Calculations on the H-transfer step from adsorbed CH2NH2 to the Rh(111) surface, CH2NH2* → CH2NH* + H* with rev-vdW-DF2 yield a N–H distance in the transition state, breaking bond of 1.43 angstrom, a magnitude of the imaginary frequency at the transition state in the rigid-slab approximation of 1149 cm⁻¹, a net Bader charge of the adsorbate at the transition state of -0.12 e and a ZPE correction to the forward barrier of -0.19 eV. With rev-vdW-DF2, we obtain for the reaction Ta(NH3)I* → Ta(NH2)I* + H* on N-terminated ε-TaN(10-11) (remark: the barrier may be too low, as DFT didn't follow the whole path) a N–H distance in the transition state, breaking bond of 1.33 angstrom, a magnitude of the imaginary frequency at the transition state in the rigid-slab approximation of 1235 cm⁻¹, a net Bader charge of the adsorbate at the transition state of 0.49 e and a ZPE correction to the forward barrier of -0.18 eV. Calculations on the reaction Ti(CH3CH(CH3)O)2(NH2)* → Ti(CH3CH(CH3)OH)(CH3CH(CH3)O)(NH)* on N/Ti-terminated TiN(100) with rev-vdW-DF2 yield a N–H distance in the transition state, breaking bond of 1.47 angstrom, an O-H bond length in the transition state (forming bond) of 1.14 angstrom, a magnitude of the imaginary frequency at the transition state in the rigid-slab approximation of 887 cm⁻¹, a net Bader charge of the adsorbate at the transition state of -0.29 e and a ZPE correction to the forward barrier of -0.13 eV. With rev-vdW-DF2, we obtain for Mo(NH3)F3* → Mo(NH2)(HF)F2* on the Mo/N-terminated β-Mo2N(001) surface a N–H distance in the transition state, breaking bond of 1.41 angstrom, a F-H bond length in the transition state (forming bond) of 1.10 angstrom, a magnitude of the imaginary frequency at the transition state in the rigid-slab approximation of 416 cm⁻¹, a net Bader charge of the adsorbate at the transition state of -0.89 e and a ZPE correction to the forward barrier of -0.12 eV. Calculations on the H-transfer step from adsorbed CH3NH2 to the Mo(110) surface, CH3NH2* → CH3NH* + H* with rev-vdW-DF2 yield a N–H distance in the transition state, breaking bond of 1.34 angstrom, a magnitude of the imaginary frequency at the transition state in the rigid-slab approximation of 1271 cm⁻¹, a net Bader charge of the adsorbate at the transition state of -0.32 e and a ZPE correction to the forward barrier of -0.20 eV.